1. GaTi<sub>3</sub> [#223], neutral Ga monovacancy, 32-atom simulation cell, Ga-rich chemical potentials: DFT-HSE06 (remark: doubtful: it includes the strain energy of another functional's geometry) formation enthalpy 4.1 eV
2. SnPb<sub>3</sub>S<sub>4</sub> [#31], neutral Pb monovacancy (site 1 of 2), 32-atom supercell, referenced to the pure elements: vdW-DF-cx (remark: doubtful: it includes the strain energy of another functional's geometry) formation enthalpy 1.8 eV
3. PdRhSe3 [R-3], neutral Rh vacancy, 30-atom cell, from the pure elements: SOGGA11 (remark: doubtful: it includes the strain energy of another functional's geometry) formation enthalpy 2.1 eV
4. Co<sub>4</sub>Fe<sub>3</sub> [#160], neutral Co monovacancy (next to 2 Co and 6 Fe), 28-atom simulation cell, Co-rich chemical potentials: SevenNet-0 (machine-learned potential) formation enthalpy 1.5 eV